crystal  space group  system  theory  remark  electron trapping cross-section at 300 K, direct multiphonon mechanism, trap charge 0 before capture [cm²]
wurtzite GaN  P63mc  Sc on Ga's site next to interstitial N, net spin 1 μB at charge 0 and 0 μB at charge -1  HISS + one-dimensional multiphonon theory with HSE06 coupling  such values missed their lab check badly, and real capture can be far faster  8.8e-16